Calculated properties

Crystal	Symmetry	Functional	p-type pinning level above the G0W0 valence band edge [eV]	n-type Fermi-level limit below the G₀W₀ conduction band edge [eV]
BeGeN₂	I4̄2d	r²SCAN for the defects, against the other code's G0W0 band edges	1.63	1.32